Simulation summary

Crystal, Symmetry, Case, Functional, Remark, Surface energy [J/m²]
epsilon-Ag3Sn (100), "Pmmn, No. 59", 7.2-Å-thick slab, PBE, doubtful: it includes the strain energy of another functional's geometry, 0.52
titanium phosphide (11-20), "P6_3/mmc, No. 194", 3.5-Å-thick slab, LDA, doubtful: it includes the strain energy of another functional's geometry, 1.63
ordered AlP0.5As0.5 (11-20), "R3m, No. 160", 7.9-Å-thick slab, PBEsol, -, 0.87
monoclinic hafnium oxide (010), "P2_1/c, No. 14", 7.8-Å-thick slab, MACE-MPA-0 (machine-learned potential), -, 2.41
ZrTiO4, C2/m, "(100) surface, 15.2 Å film", PBE+U, doubtful: it includes the strain energy of another functional's geometry, 1.11
Ti2CrN3 (001), "Immm, No. 71", 8.8-Å-thick slab, r²SCAN, doubtful: it includes the strain energy of another functional's geometry, 2.75
Cu2O, Pn-3m, "(111) surface, 7.4 Å film", PET-OMAD-S (machine-learned potential), -, 0.87
β-GaAlO3 (100), "C2/m, No. 12", 11.8-Å-thick slab, WC, doubtful: it includes the strain energy of another functional's geometry, 0.91